Calculated properties

The etch step (*Ge)(*GeH)2Ge(OCH3) + HF(g) → (*Ge)(*GeH)GeF(OCH3) + *GeH2 (HF breaking the Ge-Ge chain bond) on Ge(110), with one H on each top Ge atom (1.36 nm² cell) was studied in rev-vdW-DF2//r2SCAN+rVV10 (remark: r2SCAN+rVV10 missed its lab check on barriers), where its forward barrier from the adsorbed state equals 2.01 eV, its transition-state energy minus the sum of the isolated reactant energies equals 1.55 eV and its back-reaction barrier equals 0.90 eV.
Within HSE06-D3(BJ)//r2SCAN+rVV10 with a CCSD(T) cluster correction, the etch step (*NH)SiF2(CH3) + HCl(g) → *NH2 + SiClF2(CH3)(g) (HCl breaking the last Si-N back bond) on hydroxylated α-cristobalite SiO2(101) (4.9 OH/nm², single silanols) (in-plane cell area of 1.63 nm²) (remark: r2SCAN+rVV10 missed its lab check on barriers; a higher saddle may lie on the way; the saddle covers only a later part of the step) is found to have a forward barrier from the adsorbed state of 0.52 eV, a transition-state energy minus the sum of the isolated reactant energies of 0.24 eV and an overall energy barrier (largest increase from any state to a subsequent one, including desorption) of 0.52 eV.